Formula, Symmetry, System, Method, Result, experiment
RbNiWCl6, Pmma, -, r2SCAN+U+rVV10, ΔH_f -1.24 eV per atom, -
SrPbZr2S6, Pmc21, -, DFT (r2SCAN), net magnetization 0.00 Bohr magnetons per atom, -
orthorhombic AuNa₂RbO₂, "Pnnm, #58", -, DFT (PBE), modulus of rigidity 17.2 GPa; Young modulus 43 GPa, -
BaPb3F8, Pm, -, PBE0, computed energy band gap 6.43 eV, -
Mn4GeS8, F-43m, -, DFT (PBEsol), net magnetization 0.30 Bohr magnetons per atom, -
TlZrF5, P21/c, -, an optimally tuned hybrid (PBE-based), tuned short-range Hartree–Fock exchange fraction 62.2 %; Wannier spread Ω of the orbital used for tuning 1.38 Å², -
tetragonal ZrNi₂Te₂, "I4̄2d, #122", -, DFT (PBE), calculated density 7.08 g/cm3; decomposition energy ΔE_d (compound minus competing phases) -35 meV atom⁻¹; cohesive energy (E_coh) 4.69 eV per atom, -
hexagonal Ni₄GdB, "P6/mmm, #191", -, DFT (r2SCAN), average volume per atom 12.3 Å³/atom, -
η-Ta₂N₃, -, -, DFT (r2SCAN), ΔH_f -1.24 eV per atom, -
monoclinic MoHgO₄, "C2/c, #15", -, TASK, computed E_g^dir − E_g (TASK) 0.27 eV, -
tetragonal Ru₂Re₂CaB₄, "P4̄, #81", -, DFT (PBE), bulk modulus B_0 228 GPa, -
orthorhombic OsMg₃H₆, "Cmc2₁, #36", -, DFT (r2SCAN), average volume per atom 10.4 Å³/atom, -
hexagonal ReMoRbAs₂, "P6̄m2, #187", -, DFT (r2SCAN), net magnetization 0.00 Bohr magnetons per atom, -
monoclinic ordered PSe₀.₅S₀.₅, "C2/c, #15", -, r2SCAN+D4, computed energy band gap 1.65 eV, -
CaAuBi, P63mc, -, DFT (r2SCAN), calculated density 9.43 g/cm3; decomposition energy ΔE_d (compound minus competing phases) 47 meV atom⁻¹; cohesive energy (E_coh) 3.36 eV per atom; total density of states (TDOS) at E_F 0.05 per eV per atom, -
Cu2MgO4, C2/c, -, DFT (LDA), computed minimum vertical gap between the valence and conduction bands 0.55 eV, -
Na3AuO3, P42/mnm, -, DFT (r2SCAN), average volume per atom 14.1 Å³/atom, -
CsTaCl6, Pmn21, -, DFT (r2SCAN), ΔH_f -1.84 eV per atom, "CsTaCl6 (phase not stated): formation enthalpy -1410 kJ/mol (single crystal, 298 K)"
orthorhombic InTeI, "Pmn2₁, #31", -, r2SCAN+rVV10, calculated density 5.22 g/cm3; decomposition energy ΔE_d (compound minus competing phases) -22 meV atom⁻¹; cohesive energy (E_coh) 2.73 eV per atom, "InTeI (monoclinic, P21/c): density 5.07 g/cm³ (experimental density, not X-ray)"
CrNiP4, P21212, no spin, DFT (r2SCAN), ΔH_f -0.28 eV per atom, -
rhombohedral BiLu₂LaO₆, "R3, #146", -, DFT (PBE), ΔH_f -2.88 eV per atom, -
YAu8, P-31m, -, DFT (r2SCAN), ΔH_f -0.28 eV per atom, -
monoclinic V₂BaO₆, "C2/m, #12", -, r2SCAN+rVV10, net magnetization 0.00 Bohr magnetons per atom, -
cubic SnCo₂Mg, "Fm3̄m, #225", -, DFT (r2SCAN), calculated density 7.54 g/cm3; decomposition energy ΔE_d (compound minus competing phases) 134 meV atom⁻¹; cohesive energy (E_coh) 3.57 eV per atom; total density of states (TDOS) at E_F 0.24 per eV per atom, -